Compound	Space group	System	Functional	Result
Zn2SnGeAs4	I-4	-	SOGGA11	formation energy per atom -0.10 eV atom⁻¹
KMnVF6	P312	(11-20) face, 8.2 Å thick film	WC	vacuum work function 4.35 eV